Simulation summary

CrNb2CN2 (Immm) (+3% biaxial strain in the (010) plane, other dimensions held) was studied in HSE06, where its computed band gap equals 0.0 eV. Within HSE12s, Sc3CoAl3Sn2 (P-62m) is found to have a computed band gap of 0.0 eV. Zr2SnS2Se4 (P3m1, no. 156) (+2.4% uniaxial strain along [11-20]) was studied in TASK, where its computed band gap equals 0.9 eV. InAlPAs (R3m) (+1% biaxial strain in the (0001) plane, other dimensions held) was studied in PBEsol, where its computed band gap equals 1.1 eV. Within RS-DDH, CdGa2Se4 (cadmium selenogallate) (P-42m, no. 111) is found to have a computed band gap of 2.1 eV. Experiment gives CdGa2Se4 (defect chalcopyrite, I-4) a band gap of 2.43 eV (298 K). Within HSE06, Li3BiSe3S (Cm, no. 8) is found to have a computed band gap of 1.5 eV. CaMgCu (P4/nmm) was studied in HSE06, where its computed band gap equals 0.0 eV. NbAu5 (Cmmm, no. 65) (-2.4% uniaxial strain along [001]) was studied in optB88-vdW, where its computed band gap equals 0.0 eV.